Calculated properties

[PBEsol+DMFT] BaMnAs₂O₈(1 0 0) surface (C2/m, monoclinic), thickness t = 4.0 Å (remark: not the ground state): largest lasting moment of a d shell in the paramagnet = 1.149 μB, largest instantaneous moment of a d shell = 1.970 μB